vacancy on the Si site near the interface of SiO₂ and relaxed Si₀.₇₅Ge₀.₂₅ (001), distance into Si₀.₇₅Ge₀.₂₅ from interface 1: 7.9 Å, first coordination shell of 1 Ge and 3 Si
functional: HSE06
remark: one site in one model; one charge is only metastable; this method missed its lab check
ε(+1/0) − E_VBM, a-SiO₂: 4.12 eV
trap depth below the conduction band of amorphous SiO₂, +1/0 transition: 3.35 eV

H_i point defect near the interface of a-HfO₂ on a-SiO₂, depth of 0.8 Å in amorphous HfO₂ from interface 1, 1 O neighbor(s) in charge state +1, 2 Hf neighbor(s) in charge state -1
functional: HSE06
remark: one site in one model; a metastable level; the H stays a proton, with its electrons on the stack's own atoms; this method missed its lab check
ε(0/-1) − E_VBM, a-SiO₂: 3.26 eV
trap depth below the conduction band of amorphous SiO₂, 0/-1 transition: 4.22 eV